Computed values

r2SCAN gives SnSi7C8 (No. 216) a G_VRH of 176.5 GPa, an isotropic Young's modulus in the Voigt–Reuss–Hill (VRH) scheme of 414.4 GPa, an elastic stiffness constant C11 of 377.0 GPa, an elastic stiffness constant C12 of 129.6 GPa, an elastic stiffness constant C44 of 223.9 GPa and a frequency of the highest optical mode at Γ in the computed cell of 857.5 cm-1.

PET-OMAD-S (machine-learned potential) gives TaYC2 (No. 166) a G_VRH of 162.8 GPa, an isotropic Young's modulus in the Voigt–Reuss–Hill (VRH) scheme of 391.6 GPa, an elastic stiffness constant C11 of 434.1 GPa, an elastic stiffness constant C12 of 117.5 GPa, an elastic stiffness constant C13 of 114.0 GPa and an elastic stiffness constant C33 of 418.0 GPa.

MACE-MPA-0 (machine-learned potential) predicts that PtNiSi (No. 189) has a G_VRH of 41.18 GPa, an isotropic Young's modulus in the Voigt–Reuss–Hill (VRH) scheme of 115.5 GPa, an elastic stiffness constant C11 of 267.2 GPa, an elastic stiffness constant C12 of 207.2 GPa, an elastic stiffness constant C13 of 182.6 GPa and an elastic stiffness constant C33 of 191.3 GPa.

PET-OMat-S (machine-learned potential) predicts that TiHfC (No. 65) has a G_VRH of 113.6 GPa, an isotropic Young's modulus in the Voigt–Reuss–Hill (VRH) scheme of 279.2 GPa, a νH of 0.229, a polycrystalline longitudinal sound velocity of 6.025 km s⁻¹, a transverse sound velocity vt of the polycrystalline aggregate of 3.573 km s⁻¹ and a Debye temperature from elastic wave velocities of 479.6 K.

rev-vdW-DF2 predicts that Sn2AsBr (Pmn21) has a G_VRH of 14.71 GPa, an isotropic Young's modulus in the Voigt–Reuss–Hill (VRH) scheme of 36.21 GPa and a νH of 0.231.

LDA gives GaAlSb2 (No. 115) a G_VRH of 31.87 GPa, an isotropic Young's modulus in the Voigt–Reuss–Hill (VRH) scheme of 80.40 GPa, a mixing energy relative to GaSb and AlSb in the F-43m structure of 4.133 meV/atom, a νH of 0.261, a polycrystalline longitudinal sound velocity of 4.460 km s⁻¹ and a transverse sound velocity vt of the polycrystalline aggregate of 2.535 km s⁻¹.

PET-OMat-S (machine-learned potential) predicts that Ta2AsP (No. 44) has a G_VRH of 105.6 GPa, an isotropic Young's modulus in the Voigt–Reuss–Hill (VRH) scheme of 267.4 GPa, a νH of 0.266, a polycrystalline longitudinal sound velocity of 5.342 km s⁻¹, a transverse sound velocity vt of the polycrystalline aggregate of 3.018 km s⁻¹ and a Debye temperature from elastic wave velocities of 390.6 K.

PET-OMat-S (machine-learned potential) predicts that Al7P3Sb3As (No. 1) has a G_VRH of 36.92 GPa, an isotropic Young's modulus in the Voigt–Reuss–Hill (VRH) scheme of 92.93 GPa, a frequency of the highest optical mode at Γ in the computed cell of 403.7 cm-1 and a mixing energy relative to Al7P3As4 and Al7P3Sb4 in the C2 structure of 4.558 meV/atom.